Calculated properties

According to r2SCAN, Au2AgY (No. 225) has an orbital-resolved DOS at EF for Y 4d (eV⁻¹ per Y atom) of 0.87, an orbital-resolved DOS at EF for Ag 4d (eV⁻¹ per Ag atom) of 0.032 and an orbital-resolved DOS at EF for Au 5d (eV⁻¹ per Au atom) of 0.049.